DFT results

| crystal | symmetry | functional | result |
|---|---|---|---|
| LiAgIn2I4 | P2/m | r2SCAN+rVV10 | theoretical direct gap Eg^dir 1.86 eV; theoretical Eg (with SOC) 1.52 eV |
| bcc Sn | Im-3m | r2SCAN | Sn 5s projected DOS at the Fermi level (states/eV per Sn atom) 0.073; Sn 5p projected DOS at the Fermi level (states/eV per Sn atom) 0.46 |